crystal, symmetry, system, theory, remark, defect formation energy [eV]
Ni₂SnSb, #187, "neutral vacant nickel site, 32-site supercell, all Δμ = 0 relative to the elemental phases", hybrid DFT (HSE06), doubtful: it includes the strain energy of another functional's geometry, 1.0
NaSrVF₆, #149, "neutral sodium interstitial, 27-site supercell, all Δμ = 0 relative to the elemental phases", DFT-PBEsol, -, -0.7
SrPd₂InSi, #129, "neutral palladium-on-indium antisite, 30-site supercell, all Δμ = 0 relative to the elemental phases", DFT (r2SCAN), -, 0.2
Pt5Ag7, Pm, "neutral Ag vacancy (site 6 of 7), 36-atom cell, Ag-rich", PET-OMat-S (machine-learned potential), -, 1.1
IrAg2Zn5, C2/m, "neutral Ag-on-Ir antisite, 32-atom cell, from the pure elements", PET-OMat-S (machine-learned potential), -, 0.8
Si₆Ge₅Sn, #6, "neutral vacant germanium site (site 2 of 5), 24-site supercell, all Δμ = 0 relative to the elemental phases", optB88-vdW, doubtful: it includes the strain energy of another functional's geometry, 1.2
ordered Si₀.₅Ge₀.₃₁₂₅Sn₀.₁₈₇₅, #1, "neutral vacant germanium site (site 2 of 5), 32-site supercell, all Δμ = 0 relative to the elemental phases", SevenNet-0 (machine-learned potential), -, 1.5
Rh₂CoAl₃, #123, "neutral rhodium-on-cobalt antisite, 24-site supercell, all Δμ = 0 relative to the elemental phases", DFT (r2SCAN), -, -1.2